Calculated properties

| Compound | Case | Theory | Remark | Result |
|---|---|---|---|---|
| V diffusing along the (101̄2)[12̄10] STGB of hcp Ru | - | DFT-r2SCAN | this method missed its lab check; may depend on the cell's width | activation energy in the easiest direction minus the bulk value -1.08 eV; Q_gb,min − Q_bulk + E_seg -1.50 eV |
| Fe diffusion along the Σ7 (321)[-111] symmetric tilt grain boundary in fcc Al | - | DFT-PBEsol | the same calculation in r2SCAN missed its lab check; metastable, as the host can rebuild around the defect | activation energy in the easiest direction minus the bulk value -0.86 eV; Q_gb,min − Q_bulk + E_seg -1.86 eV |
| P diffusion along the coincidence interface of Cu(111) with β-Si3N4(0001) | matched at 9:1 surface cells, rotated by 0°, Si3N4 strained by -0.3% and -0.3% | RPBE | the same calculation in r2SCAN missed its lab check; an idealized interface; may depend on the cell's width | activation energy in the easiest direction minus the bulk value -0.07 eV; Q_gb,min − Q_bulk + E_seg -0.50 eV |
| Al diffusion along the Σ13 (510)[001] symmetric tilt grain boundary in bcc Mo | - | DFT-PBEsol | the same calculation in r2SCAN missed its lab check; may depend on the cell's width | activation energy in the easiest direction minus the bulk value -1.67 eV; Q_gb,min − Q_bulk + E_seg -1.93 eV |
| Si self-diffusion along the Σ19 (331)[1-10] symmetric tilt grain boundary in diamond-cubic Si | charge 0 | DFT-r2SCAN | not checked against measurements; not relaxed in its magnetic state | activation energy in the easiest direction minus the bulk value -1.21 eV |